Calculated properties

HgO32Sr23Zr4 (001) surface [No. 65] by r²SCAN => γ_surf 0.65 J/m²
LiYGaPN4 [I-4] by r²SCAN => formation enthalpy -1.09 eV per atom